Simulation summary

With r²SCAN, we obtain for oxygen-site phosphorus (PO) in monoclinic hafnium oxide (P21/c, no. 14) (at the O site with 3 Hf neighbors (average distance 2.08 Å), spin moment 1 μB in the +2 charge state and 0 μB in the +1 charge state, with the +1 charge state in a metastable structure) (remark: it has rearranged away from the named sites; one charge is never the lowest (negative U); the host also self-traps holes; such barriers missed their lab check, and real ones can be far lower) a hole capture barrier Eb (classical, CCD, initial charge state q = +1) of 0.32 eV and a Marcus-theory energy barrier to hole capture, initial charge +1 of 0.28 eV.